Calculated properties

* D03 LaMg3: MACE-MPA-0 (machine-learned potential) formation enthalpy -0.13 eV/atom [experimental value: formation enthalpy -53.6 kJ/mol, or -0.139 eV/atom]
* Ta2RuAlN2 (space group P4/nmm): hybrid DFT (HSE06) calculated energy band gap 0.00 eV
* Mo2Hf2C3N (space group Pmmm, No. 47): LDA (VWN) density of states within about 0.2 eV of the Fermi energy 0.478 states/eV per atom
* In3Lu2La (space group P4/mmm, No. 123): PET-OMat-S (machine-learned potential) formation enthalpy -0.45 eV/atom
* BaGe3Si (space group I4mm, No. 107): PET-MAD-S 1.6 (machine-learned potential) (remark: doubtful: it relaxed to a cell whose proportions differ from the given one's by over 8%) arithmetic mean of the Voigt and Reuss shear moduli 9.60 GPa, Hill Young's modulus E_H 26.97 GPa, single-crystal elastic constant C11 78.39 GPa, single-crystal elastic constant C12 47.10 GPa, single-crystal elastic constant C13 37.06 GPa, single-crystal elastic constant C33 48.60 GPa
* CuPt2 (space group P6_3/mmc, No. 194): hybrid DFT (HSE06) average volume per atom 14.2 Å^3/atom
* AlGaNAs (space group P3m1, No. 156), at 9 GPa: DFT (r2SCAN) a 3.478 Å, lattice constant c 5.844 Å, crystal density 5.035 g/cc, average nearest-neighbor distance 2.017 Å, shortest Al nearest-neighbour distance 1.850 Å, distance from Al to its farthest first-shell neighbor 1.850 Å
* HgRuSr2O6 (space group C2/m, No. 12), on the lattice of Sr2RuZnO6: DFT (r2SCAN) average nearest-neighbor distance 1.996 Å, average Hg-site bond length (6 nearest neighbors) 2.180 Å
* NiO (space group R-3m, No. 166), -1.5% uniaxial strain along [11-20]: MS0 net spin moment 0.00 μ_B/atom
* Al2GeTe (space group I-42d, No. 122), +0.75% shear strain between [100] and [001]: DFT (r2SCAN) static dielectric constant 12.4
* Ge4SiC3 (space group P3m1): DFT (r2SCAN) calculated energy band gap 0.00 eV
* SiPtO4 (space group P2/m, No. 10): AM05 (remark: without LO-TO splitting) top zone-centre optical mode 843 cm-1
* AgCoTi4 (space group P4/mmm, No. 123): SevenNet-l3i5 (machine-learned potential) (remark: without LO-TO splitting) top zone-centre optical mode 269 cm-1
* InMo (space group P2_1/m, No. 11): hybrid DFT (HSE06) calculated energy band gap 0.00 eV
* MgCaO2 (space group R-3m), -0.8% biaxial strain in the (0001) plane: DFT (LDA) calculated lowest direct bandgap 4.691 eV
* Cd2SrGe2 (space group I4/mmm, No. 139): PBEsol+D3 (remark: doubtful: it includes the strain energy of another functional's geometry) formation enthalpy -0.36 eV/atom
* W2ZnCaO8 (space group I-4, No. 82): vdW-DF-cx average volume per atom 11.8 Å^3/atom
* ordered Zr2Ge0.5Si0.5 (space group I422, No. 97): AM05 density of states within about 0.2 eV of the Fermi energy 0.509 states/eV per atom
* MgScGe2 (space group P4/mmm): MS-B86bl calculated energy band gap 0.00 eV
* Al2Ag2La (space group I4/mmm, No. 139): DFT (LDA) density of states within about 0.2 eV of the Fermi energy 0.633 states/eV per atom
* AlCuCa (space group P-6m2, No. 187): SCAN density of states within about 0.2 eV of the Fermi energy 0.589 states/eV per atom, mean Fermi velocity ⟨v_F⟩ 6.643 10⁵ m/s
* AlAgZr2 (space group I4/mmm, No. 139): AM05 density of states within about 0.2 eV of the Fermi energy 0.925 states/eV per atom, mean Fermi velocity ⟨v_F⟩ 4.219 10⁵ m/s
* In2BiCsBr6 (space group R3, No. 146): HISS calculated lowest direct bandgap 3.393 eV, m_h* (harmonic average over directions) 1.084 m_e, arithmetic mean of the Voigt and Reuss shear moduli 1.63 GPa, Hill Young's modulus E_H 4.68 GPa, single-crystal elastic constant C11 14.09 GPa, single-crystal elastic constant C12 12.68 GPa
* ordered Cd0.8Mg0.2Te (space group I-4m2, No. 119): PET-OMAD-S (machine-learned potential) average volume per atom 34.1 Å^3/atom